crystal & symmetry & system & theory & remark & result & observed \\
\hline
TiNbRu4Al2 & R-3m & - & DFT-LDA & doubtful & average DOS within approximately ±0.4 eV of the Fermi level 0.468 states/eV per atom & - \\
Cu3Au-type Pt3Ni & - & Pt_Ni^{0}, 32 atoms per supercell & DFT (PBE) & - & mean radial displacement of the defect's first coordination shell (positive outward) 0.036 angstrom; max. displacement of host atoms 0.036 angstrom & - \\
SrAgSeF & P4/nmm & - & HSE06@PBE & - & calculated electronic band gap 1.98 eV & - \\
Lu6AlGaO12 & R-3 & - & DFT (r2SCAN) & - & average electron effective mass 0.45 m_0 & - \\
BaAgO2 & - & (001)-oriented film, ~9 Å thick, indexed on the ordered crystal's axes, outermost Ba replaced by K & PBE+D3(BJ) & - & WF 4.90 eV & - \\
L12 MnNi3 & Pm-3m & - & DFT (PBEsol) & - & net magnetization 1.13 Bohr magnetons per atom & saturation moment per atom 1.02 μB (atomically ordered) \\
wurtzite SiGe & P63mc & (11-20) surface, 9.9 Å film, hydrogen-capped & DFT-LDA & - & valence band maximum below the vacuum level 4.67 eV & - \\
InGa2AlO6 & Cm & - & DFT (PBEsol) & - & mean atomic volume 11.0 A^3/atom & - \\
rock-salt NaCl & Fm-3m & (110) surface, 7.9 Å film & WC & doubtful: it includes the strain energy of another functional's geometry & surface formation energy 0.38 J m-2 & NaCl (Fm-3m): surface energy 0.3 J/m² (in air, splitting) \\
InGa & Pm-3m & (110) surface plane, slab thickness = 7.5 Å & DFT-LDA & - & WF 4.28 eV & - \\
Ga4Al3As7 & Cm & Sn_As (site 3 of 7), 1/21 substitution & DFT (r2SCAN) & - & a 6.971 angstrom; b-axis lattice constant 4.027 angstrom; cell length c 23.13 angstrom; average of the 4 shortest interatomic distances from the doping site 2.574 angstrom; relative change in volume per atom 1.250 % & - \\
CsBrF6 & R-3 & (11-20) surface plane, slab thickness = 11.9 Å & DFT (PBEsol) & - & E_vac − E_CBM 4.41 eV & - \\